HfRbCsF6 (#163) by r²SCAN -> EFG tensor eigenvalue V_zz for Cs 6.37 ×10²¹ V/m², Cs-site field-gradient asymmetry parameter 0.00, Cs quadrupolar coupling magnitude 0.528 MHz, maximum cesium nuclear quadrupole resonance (NQR) frequency 0.113 MHz, EFG tensor eigenvalue V_zz for Rb 4.23 ×10²¹ V/m², Rb-site field-gradient asymmetry parameter 0.00
CuRhCaSi2 (#119) by r²SCAN -> average interband ε₂ between 800 and 2500 nm 37